trigonal ordered MoS1.5Se0.5 (space group P3m1), V_S^{×} (site 3 of 3), periodic cell with 24 atoms by r2SCAN+D3(BJ)-ATM -> calculated gap between the highest occupied and lowest unoccupied levels 0.160 eV
orthorhombic Al2 N4 Sc1 Y1 (space group Pmmm) by DFT-LDA (remark: doubtful: it includes the strain energy of another functional's geometry) -> enthalpy of mixing ΔH_mix from the Pmmm end members YSc3N4 and YAl3N4 144.3 meV per atom
LaRu2P2 (space group I4/mmm), (101) surface, 3.8 Å film by PW91 -> E_surf 1.49 J/m2
orthorhombic H1 I1 Li2 O1(001) (space group Pnma), film 13.0 angstroms in thickness by GGA-PBEsol -> E_vac − E_CBM 1.98 eV
trigonal C2 Na2 Pd1 (space group P-3m1), Ag_Pd, 1 of 6 replaced by GGA-PBEsol (remark: doubtful) -> total magnetic moment per cell 0.261 μ_B, max. atomic spin moment ms 0.003 μ_B
trigonal C2 N2 Nb3 Zr1 (space group P3m1) by GGA-PBEsol -> formation enthalpy -1.07 eV atom⁻¹
monoclinic Al5 In1 N6 (space group C2/m) by mBJ -> calculated E_gap 4.42 eV
TiMoN (space group I-4m2), (100) surface, 8.5 Å film by GGA-PBE -> workfunction 3.72 eV